Simulation summary

Within transition-state theory on rev-vdW-DF2//r2SCAN+rVV10, the reaction MoCp2H2 → MoH(C5H5)2* + H* (MoCp2H2 = bis(cyclopentadienyl)dihydridomolybdenum) at a full inhibitor layer of aniline (bound by aniline → C6H6N* + ½ H2; 2.7 per nm²) on clean W(110) surface (1.48 nm² cell, gas at 10 Pa) (remark: not checked against measurements; a higher saddle may lie on the way; a spectator ligand has slipped on or left its metal; from a constrained structure, not a true saddle; other bonds change too; the inhibitors move aside, over an unknown barrier; the top may be a constrained point on the way into the layer; with estimated vibrations) is found to have a log10 of the reverse rate constant in s⁻¹ (250 °C) of 12.8. The reaction Mo(CO)6 → Mo(CO)5* + CO* at a full inhibitor layer of ethanol (bound by EtOH → C2H5O* + ½ H2; 6.7 per nm²) on pristine TiN(100) (1.78 nm² cell, gas at 10 Pa) was studied in transition-state theory on rev-vdW-DF2//r2SCAN+rVV10 (remark: not checked against measurements; from a constrained structure, not a true saddle; its electronic state is in doubt; with estimated vibrations), where its Arrhenius activation energy of the reaction from the adsorbed state (250 °C) equals 1.97 eV, its log10 of the rate constant of the reaction from the adsorbed state in s⁻¹ (250 °C) equals -8.4 and its log10 of the forward rate per site in s⁻¹, ignoring the reverse reaction (250 °C) equals -19.1.